First-principles data

1. TiGeSi(100) surface [Fdd2]: DFT-r2SCAN γ_surf 1.85 J m-2